First-principles data

Q: What does r²SCAN+rVV10 give for rhombohedral AlScBr6 (space group R3)?
A: The volume is 28 Å³ per atom.

Q: What does PBE give for Ca2YbGa2H2 (space group I4/mmm)?
A: The energy of formation is -0.5 eV per atom.